Calculated properties

Compound, System, Functional, Remark, Result
OH-terminated amorphous TiO2 (4.1 OH nm⁻²), "reaction O-H* + Hf(OtBu)4 → O-Hf(OtBu)3* + tBuOH (Hf(OtBu)4 = tetrakis(tert-butoxo)hafnium), A = 1.46 nm², P = 10 Pa", transition-state theory on r2SCAN+rVV10, this method missed its lab check on sticking probabilities; an upper limit; no saddle was found; one patch of a glass that a learned potential made; the path is probably at a poor site, log10 of the reaction probability per surface collision at 250 °C 0.0
gas-phase formation of Al(CH3)2Cl and SiH3Cl from AlH(CH3)2 and SiH2Cl2 via ligand exchange, -, transition-state theory with Eckart tunneling on ωB97M-V//ωB97X-D3(BJ), "not checked against measurements; overstated, as the saddle lies below the reactants", common logarithm of the limiting high-pressure reaction probability per collision at 100 °C -5.1; common logarithm of the limiting high-pressure reaction probability per collision at 200 °C -5.2; common logarithm of the limiting high-pressure reaction probability per collision at 300 °C -5.2; common logarithm of the limiting high-pressure reaction probability per collision at 400 °C -5.2
bare Cu(111), "reaction Hf(NO3)4 → HfN4O12* (with its ring open), 0.88 nm² cell, gas at 10 Pa", transition-state theory on rev-vdW-DF2//r2SCAN+rVV10, this method missed its lab check on sticking probabilities; an upper limit; no saddle was found, log10 of the reaction probability per surface collision at 250 °C 0.0
OH-terminated amorphous SiO2 (4.1 OH nm⁻²), "reaction O-H* + Ir(acac)3 → O-Ir(acac)2* + Hacac (Ir(acac)3 = tris(acetylacetonato)iridium) at a full inhibitor layer of (dimethylamino)trimethylsilane (bound by SiMe3(NMe2) + H* → SiC3H9* + C2H7N; 2.8 per nm²), A = 1.45 nm², P = 10 Pa", transition-state theory on ωB97M-V//r2SCAN+rVV10, "not checked against measurements; from a constrained structure, not a true saddle; one patch of a glass that a learned potential made; the slab has a lower form; with estimated vibrations", log10 of the reaction probability per surface collision at 250 °C -40.4